Computed values

- Pt3NiAl6 (space group P3m1): DFT-PBEsol atomic volume 15.3 Å³ per atom
- zirconium dioxide (space group Ccce), substitutional nitrogen on the oxygen site, biaxial ε$_∥$ = -3.6% on (110), 25% N: AM05 computed largest spacing between adjacent energy levels near the Fermi level 2.024 eV, computed energy gap between occupied and unoccupied states 0.000 eV; vs expt.: undoped ZrO2 (phase not stated): band gap = 5.8 eV (indirect)
- sodium yttrium fluoride (space group R-3m), (11-20) surface plane, 7.9 Å thick film: SCAN IP 8.15 eV
- silicon nitride, (0001) thin film, thickness ≈ 7 Å, Sb substituted for the outermost N: DFT-PBEsol E$_{vac}$ − E$_{CBM}$ 3.75 eV
- RuCoPd$_2$Si$_8$ (space group R-3m): DFT-PBE ΔH$_f$ -0.31 eV per atom
- CaBe2As2 (space group P-3m1), neutral As vacancy, 45-atom cell, from the pure elements: MACE-MPA-0 (machine-learned potential) energy of formation 3.49 eV
- hexagonal diamond tin (space group P6$_3$/mmc), (10-11) surface plane, slab thickness 8.8 Å, H-passivated: DFT-r2SCAN IP 4.78 eV
- GaAl$_2$N$_3$ (space group P3m1): DFT-PBEsol unit-cell parameter a 3.124 Å, lattice constant c 7.650 Å, mass density 4.256 g/cm³, mean NN distance 1.901 Å, minimum nearest-neighbour distance 1.887 Å
- MnNiAl2 (space group P4/mmm), (110) surface, 5.9 Å film: DFT-PBE average DOS within approximately ±0.2 eV of the Fermi level 0.704 states/eV per atom, spin polarization around the Fermi energy -19.52 %, maximum local spin moment 2.538 μ_B
- SnSi5C6 (space group Cm): DFT-PBEsol unit-cell parameter a 16.46 Å, lattice constant b 3.152 Å, lattice constant c 5.188 Å
- alpha-cristobalite silica (space group P4$_1$2$_1$2), (100) surface plane, 5.0 Å thick film: DFT-PBEsol surface formation energy 0.66 J/m2; vs expt.: SiO2 (amorphous): mean surface energy = 0.259 J/m² (296 K, surface enthalpy, dried precipitated silica gel, heat of solution calorimetry)
- GeSi5N8 (space group Pm), neutral Si vacancy (site 2 of 5), 28-atom cell: r2SCAN+D3(BJ) net magnetic moment of the simulation cell (spin only) 4 μ_B, maximum local spin moment 0.740 μ_B
- NiCu$_4$, (001) thin film, ≈11-Å-thick layer, film plane {311} in the underlying cubic frame, outermost Cu exchanged for Ag: DFT-PBE E$_{vac}$ − E$_F$ 4.18 eV
- InGa$_3$Al$_2$N$_6$ (space group P-4m2): DFT-HSE06 computed largest spacing between adjacent energy levels near the Fermi level 2.510 eV, computed energy gap between occupied and unoccupied states 2.510 eV
- marcasite-type RuAs2 (space group Pnnm), (100) surface, 8.1 Å film: DFT-PBE (remark: doubtful: it includes the strain energy of another functional's geometry) surface formation energy 1.96 J/m2
- Si$_2$GeN$_4$ (space group P1), neutral nitrogen vacancy defect (site 8 of 16), 28-atom supercell: LAK net magnetic moment of the simulation cell (spin only) 1 μ_B, maximum local spin moment 0.176 μ_B
- rhenium trioxide (space group P6$_3$22), substitutional tantalum on the rhenium site, doped at 1 in 6, biaxially strained by +1.5% in the (0001) plane: DFT-r2SCAN substitution energy -4.10 eV
- CoPdNi (space group P3m1), (11-20) surface, 7.8 Å film: vdW-DF2 average DOS within approximately ±0.2 eV of the Fermi level 1.146 states/eV per atom, spin polarization around the Fermi energy -75.10 %, maximum local spin moment 2.006 μ_B
- copper(I) oxide (space group Pn-3m), (111) surface plane, 5.0 Å thick film: DFT-PBEsol (remark: doubtful: it includes the strain energy of another functional's geometry) surface formation energy 0.95 J/m2
- Co (space group Fm-3m), (001) surface, 19.1 Å film: DFT-r2SCAN average DOS within approximately ±0.2 eV of the Fermi level 0.671 states/eV per atom, spin polarization around the Fermi energy -63.27 %, maximum local spin moment 2.004 μ_B
- Hf$_2$GeSi$_3$N$_8$ (space group Cm): DFT-PBEsol m$_e$* 0.30 m_e
- lead(II) bromide (space group P-3m1), 2D form, 3-layer slab: PBE0@PBE IP 7.84 eV
- PtHg$_2$GaPb$_2$ (space group R-3m), neutral lead vacancy defect, 24-atom supercell: DFT-PBE mean outward NN displacement Δr around the defect -0.154 Å, maximum atomic displacement in the host lattice 0.453 Å
- Ti$_2$Cu (space group I4/mmm), (100) surface plane, 4.3 Å thick film: DFT-PBEsol average DOS within approximately ±0.2 eV of the Fermi level 1.571 states/eV per atom
- Mg$_2$Cd$_4$S$_5$Se (space group P3m1), substitutional gold on the magnesium site (next to 1 S and 3 Se), 1 in every 6 substituted: MACE-MPA-0 (machine-learned potential) substitution energy 3.12 eV
- Hf2SrBaO6 (space group P4/mmm): DFT-PBEsol computed band-gap energy 3.58 eV
- beta-stannous fluoride (space group P2$_1$2$_1$2$_1$), (001) surface plane, 12.3 Å thick film: HSEsol E$_{vac}$ − E$_{CBM}$ 1.99 eV
- LaCoCuSi$_2$ (space group I-4m2): DFT-PBEsol average DOS within approximately ±0.4 eV of the Fermi level 0.727 states/eV per atom, spin polarization around the Fermi energy -19.13 %, maximum local spin moment 0.540 μ_B
- HfZrSSe$_3$ (space group Pm): SevenNet-l3i5+D3(BJ) (machine-learned potential) lowest q = 0 optical phonon frequency ν$_{opt}$ (minus sign if imaginary) 64.18 cm-1
- CuSnO$_2$ (space group P4mm), 2D form, thickness 1 layer: PBE+D3(BJ) ΔH$_f$ -0.69 eV per atom
- γ-InSe (space group R3m), sheet, 1 layer: PBEsol+D3(BJ) computed direct band gap 1.661 eV; vs expt.: bulk InSe (rhombohedral, R3m): smallest direct gap = 1.35 eV
- Fe$_6$Sn$_2$GeSi$_3$ (space group P-6m2): DFT-PBEsol net magnetic moment μ 0.52 μB per atom